Task: estimate the r2SCAN+rVV10 result for BrFeS in Pca2_1, no. 29.
Answer: largest atomic moment 3.50 μB, magnetisation 0.00 T and lead of parallel spins over the best other order -362 meV per magnetic atom

Q: What does DFT (PBE) give for NpOsPt in Cm, no. 8?
A: The largest atomic moment is 3.68 μB, the magnetisation is 0.73 T, the size of the spin polarisation at Fermi level is 65 % and the lead of parallel spins over the best other order is 17 meV per magnetic atom.

Task: estimate the r2SCAN+U+rVV10 result for Cl7V2W in C2/m, no. 12.
Answer: largest atomic moment 2.43 μB, magnetisation 0.00 T and lead of parallel spins over the best other order -157.5 meV per magnetic atom

Task: estimate the DFT (r2SCAN) result for Ca3Ir4Sb4 in I-43m, no. 217.
Answer: largest atomic moment 0.32 μB, magnetisation 0.09 T, size of the spin polarisation at Fermi level 83 % and lead of parallel spins over the best other order 9 meV per magnetic atom

Q: What does DFT (r2SCAN) give for CoFe3P2Zr in Amm2, no. 38?
A: The largest atomic moment is 2.58 μB, the magnetisation is 1.09 T, the size of the spin polarisation at Fermi level is 28 % and the lead of parallel spins over the best other order is 37 meV per magnetic atom.

Task: estimate the r2SCAN+rVV10 result for CoCrCsSe3 in Cmcm, no. 63.
Answer: largest atomic moment 3.03 μB, magnetisation 0.00 T, size of the spin polarisation at Fermi level 0.0 % and lead of parallel spins over the best other order -73.3 meV per magnetic atom

Task: estimate the r2SCAN+U result for Fe5Li4O24P6 in P1, no. 1.
Answer: largest atomic moment 4.02 μB, magnetisation 0.10 T and lead of parallel spins over the best other order -16 meV per magnetic atom

Q: What does DFT (r2SCAN) give for NaCrMo3N5 in R3m?
A: The largest atomic moment is 2.35 μB, the magnetisation is 0.00 T, the size of the spin polarisation at Fermi level is 0.0 % and the lead of parallel spins over the best other order is -119 meV per magnetic atom.

Q: What does DFT (r2SCAN) give for EuMgHF3 in Cmc21?
A: The largest atomic moment is 6.77 μB, the magnetisation is 1.03 T and the lead of parallel spins over the best other order is 1 meV per magnetic atom.

Task: estimate the r2SCAN+rVV10 result for Cl6GdK2Na in I4/m, no. 87 (remark: the magnetic order is undecided).
Answer: largest atomic moment 6.94 μB, magnetisation 0.29 T and lead of parallel spins over the best other order 0.0 meV per magnetic atom

Q: What does r2SCAN+rVV10 give for AgOsBr6 in R-3?
A: The largest atomic moment is 1.51 μB, the magnetisation is 0.00 T and the lead of parallel spins over the best other order is -48 meV per magnetic atom.

Q: What does DFT (r2SCAN) give for MnSn4Ti in P4/nbm, no. 125?
A: The largest atomic moment is 3.44 μB, the magnetisation is 0.12 T and the size of the spin polarisation at Fermi level is 14 %.

Task: estimate the DFT (r2SCAN) result for Ce2O27W9 in Cmmm, no. 65 (remark: the magnetic order is undecided).
Answer: largest atomic moment 0.89 μB, magnetisation 0.04 T, size of the spin polarisation at Fermi level 0.0 % and lead of parallel spins over the best other order 2 meV per magnetic atom

Task: estimate the r2SCAN+U result for FeLu2Na2O5 in P1, no. 1.
Answer: largest atomic moment 3.29 μB, magnetisation 0.00 T and lead of parallel spins over the best other order -71 meV per magnetic atom

Q: What does r2SCAN+rVV10 give for rock-salt MnO in Fm-3m?
A: The largest atomic moment is 4.16 μB, the magnetisation is 0.00 T and the lead of parallel spins over the best other order is -123.2 meV per magnetic atom.
As measured, it has an ordered moment of 5 μB (for Mn, neutron diffraction).

Task: estimate the DFT (r2SCAN) result for Fe2Si2U in I4/mmm, no. 139.
Answer: largest atomic moment 2.53 μB, magnetisation 0.32 T, size of the spin polarisation at Fermi level 21 % and lead of parallel spins over the best other order -5 meV per magnetic atom

Q: What does r2SCAN+U+rVV10 give for Ag2Br4Fe in Pmn2_1, no. 31 (remark: the magnetic order is undecided)?
A: The largest atomic moment is 3.55 μB, the magnetisation is 0.00 T and the lead of parallel spins over the best other order is 0.0 meV per magnetic atom.

Task: estimate the DFT (r2SCAN) result for Co2PtZn2 in I4/mmm.
Answer: largest atomic moment 1.91 μB, magnetisation 0.64 T, size of the spin polarisation at Fermi level 41 % and lead of parallel spins over the best other order 5 meV per magnetic atom

Q: What does DFT (PBE) give for CeInPt in P-62m, no. 189?
A: The largest atomic moment is 0.43 μB, the magnetisation is 0.00 T, the size of the spin polarisation at Fermi level is 0.0 % and the lead of parallel spins over the best other order is -2 meV per magnetic atom.

Q: What does DFT (PBE) give for LiNi2Cl6 in Fdd2?
A: The largest atomic moment is 1.40 μB, the magnetisation is 0.00 T and the lead of parallel spins over the best other order is -2 meV per magnetic atom.

Task: estimate the r2SCAN+U result for FeO(OH) in Fdd2.
Answer: largest atomic moment 3.95 μB, magnetisation 0.00 T and lead of parallel spins over the best other order -175.5 meV per magnetic atom
In the lab, FeO(OH) (α (goethite), Pnma) shows an ordered moment of 4 μB (for Fe). In the lab, FeO(OH) (goethite, Pnma) shows a saturation magnetisation of 0.0025 T (weak moment from uncompensated spins at vacancies).

Q: What does DFT (r2SCAN) give for Ba2CuTcO5 in Pmmm?
A: The largest atomic moment is 1.50 μB, the magnetisation is 0.00 T, the size of the spin polarisation at Fermi level is 0.0 % and the lead of parallel spins over the best other order is -129 meV per magnetic atom.

Q: What does DFT (r2SCAN) give for CoCrRb2S4 in C2, no. 5?
A: The largest atomic moment is 2.16 μB, the magnetisation is 0.05 T and the lead of parallel spins over the best other order is -106 meV per magnetic atom.

Task: estimate the DFT (PBE) result for F11NaNiZr2 in C2/m, no. 12.
Answer: largest atomic moment 1.69 μB, magnetisation 0.00 T and lead of parallel spins over the best other order -2 meV per magnetic atom

Q: What does DFT (r2SCAN) give for Fe2NaO4 in P-1, no. 2?
A: The largest atomic moment is 3.85 μB, the magnetisation is 0.00 T and the lead of parallel spins over the best other order is -128 meV per magnetic atom.

Task: estimate the DFT (PBE) result for Cl6CoNb in Fdd2, no. 43.
Answer: largest atomic moment 1.95 μB, magnetisation 0.11 T and lead of parallel spins over the best other order 0.3 meV per magnetic atom

Q: What does DFT (r2SCAN) give for As2U in Pnma, no. 62?
A: The largest atomic moment is 2.04 μB, the magnetisation is 0.36 T, the size of the spin polarisation at Fermi level is 68 % and the lead of parallel spins over the best other order is 6 meV per magnetic atom.
In experiments on As2U (P4/nmm), the ordered moment is 1.6 μB (for U, 4.2 K).

Q: What does DFT (r2SCAN) give for GdRh5H4 in P1?
A: The largest atomic moment is 6.91 μB, the magnetisation is 0.73 T, the size of the spin polarisation at Fermi level is 0.0 % and the lead of parallel spins over the best other order is 0.0 meV per magnetic atom.

Q: What does r2SCAN+U give for CoScF6 in P-1?
A: The largest atomic moment is 3.18 μB, the magnetisation is 0.00 T and the lead of parallel spins over the best other order is -3 meV per magnetic atom.

Task: estimate the r2SCAN+U result for FO3V2 in Amm2, no. 38.
Answer: largest atomic moment 1.38 μB, magnetisation 0.56 T, size of the spin polarisation at Fermi level 100 % and lead of parallel spins over the best other order 22 meV per magnetic atom

Q: What does r2SCAN+U give for Fe2Mn4O7Zn in C2/m, no. 12?
A: The largest atomic moment is 4.20 μB and the lead of parallel spins over the best other order is -56 meV per magnetic atom.

Task: estimate the DFT (r2SCAN) result for BaIrK3O5 in P1, no. 1.
Answer: largest atomic moment 0.82 μB, magnetisation 0.00 T and lead of parallel spins over the best other order -4 meV per magnetic atom